Task: estimate the r2SCAN result for Na1 Rh1 S1 Se1 (space group R3m).
Answer: directionally averaged lattice thermal conductivity κ_L at room temperature 6.793 W/mK, κ_L (⊥ c, 300 K) 9.359 W/mK and average κ_L at room temperature (isotopically pure) 6.877 W/mK

Q: What does HSE06 give for Cl3 Cs1 K2 (space group P-3m1)?
A: The calculated E_g is 6.28 eV.

Task: estimate the HSE06 result for Co1 Ni7 (space group Fm-3m) (remark: doubtful).
Answer: lowest zone-center optical phonon frequency (negative if imaginary) 158.6 cm⁻¹

Q: What does HSE06 give for Al4 C1 S4 (space group Cmc2_1)?
A: The maximum phonon frequency at Γ (simulation cell) is 743.3 cm⁻¹.

Q: What does r2SCAN give for Cs3TaSeTe3 (space group R3m)?
A: The electron band mass is 1.00 m0.

Task: estimate the r2SCAN result for Cd1 P1 Sb1 (space group C2) (+1.5% uniaxial strain along [100], other dimensions held).
Answer: lowest zone-center optical phonon frequency (negative if imaginary) 49.43 cm⁻¹

Task: estimate the HSE06 result for ordered Cd0.25Zn0.75Se0.25Te0.25S0.5 (space group Pmm2) (remark: doubtful).
Answer: directionally averaged hole effective mass (harmonic mean) 0.339 m0

Q: What does HSE06 give for Ag3 Pt5 (space group Cmmm) (remark: without LO-TO splitting)?
A: The highest Γ-point phonon frequency is 200 cm⁻¹.

Task: estimate the LDA result for Hg1 Si1 Sr1 (space group P6_3/mmc) (+2.4% uniaxial strain along [0001]).
Answer: lowest zone-center optical phonon frequency (negative if imaginary) 44.42 cm⁻¹

Q: What does PET-OMAD-S (machine-learned potential) give for ordered PbS0.75Te0.25 (space group R3m)?
A: The cell volume per atom is 32.2 A^3/atom.

Q: What does PBEsol give for Ag1 F1 Pb1 Se1 (space group P4/nmm) (-0.5% biaxial strain in the (001) plane)?
A: The lowest zone-center optical phonon frequency (negative if imaginary) is 39.88 cm⁻¹, the average electronic part of the relative permittivity is 10.41 and the long-wavelength refractive index n_∞ averaged over polarisation directions is 3.227.

Q: What does r2SCAN give for Cs2 F6 Rb1 Rh1 (space group R-3) (remark: doubtful)?
A: The low-frequency dielectric constant is 7.3.

Task: estimate the HSE06 result for Al1 Co3 Ti2 (space group R-3m) (on the lattice of Sc2Co3Al) (remark: doubtful: it relaxed to a cell whose proportions differ from the given one's by over 8%).
Answer: calculated E_g 0.00 eV

Task: estimate the PBEsol result for ordered Zr0.5Ti0.5C (space group P-3m1).
Answer: electronic density of states near the Fermi level (within about 0.2 eV) 0.139 states/eV per atom, G_Hill 168.9 GPa, modulus of elasticity (Hill average) 412.8 GPa, elastic constant C11 453.8 GPa, elastic constant C12 147.2 GPa and elastic constant C13 152.5 GPa

Task: estimate the PBEsol result for Au1 Ti1 Zr2 (space group P4/mmm).
Answer: electronic density of states near the Fermi level (within about 0.2 eV) 0.872 states/eV per atom, Fermi velocity averaged over the Fermi surface 2.575 10⁵ m/s, G_Hill 41.44 GPa, modulus of elasticity (Hill average) 112.0 GPa, elastic constant C11 182.0 GPa and elastic constant C12 69.01 GPa

Q: What does r2SCAN+SOC give for TiMoCAs (space group P63mc)?
A: The electronic density of states near the Fermi level (within about 0.2 eV) is 0.464 states/eV per atom.